| Crystal | System | Method | Remark | Result |
|---|---|---|---|---|
| the reaction Rh(acac)3* + O* → Rh(CH3C(O)CHC(CH2)O)(acac)2* + OH* on Rh(100) | acac: acetylacetonate | r²SCAN+rVV10//rev-vdW-DF2 | the same calculation in rev-vdW-DF2 missed its lab check | transition-state energy relative to the separately adsorbed reactants 0.94 eV |
| the reaction NH3* + O* → NH2* + OH* on Ir(111) precovered with 9.7 O per nm² | 1.03 nm² cell | r²SCAN+rVV10//rev-vdW-DF2 | the same calculation in rev-vdW-DF2 missed its lab check on clean surfaces' barriers; the layer rearranges into a higher form than its reference, and a lower one may exist; the search may have missed a lower arrangement of the layer | transition-state energy relative to the separately adsorbed reactants 0.92 eV; reverse activation barrier from the separately adsorbed products 0.20 eV; transition-state destabilization relative to the clean surface, both energies referenced to the gas (positive = less stable) 0.94 eV |
| NH₃* + I* → NH₂* + HI* on Mo(110) (6.2 I/nm² precoverage) | 1.12 nm² cell | optB88-vdW//rev-vdW-DF2 | the same calculation in rev-vdW-DF2 missed its lab check on clean surfaces' barriers; the barrier may be too high, as the path starts above the reactants' lowest state | transition-state energy relative to the separately adsorbed reactants 1.88 eV; reverse activation barrier from the separately adsorbed products 0.30 eV |
| the reaction ZrF4* + AlH2* → AlH2F* + ZrF3* on Al-terminated D023-ZrAl3(110) | - | rev-vdW-DF2 | this method missed its lab check | transition-state energy relative to the separately adsorbed reactants 0.76 eV |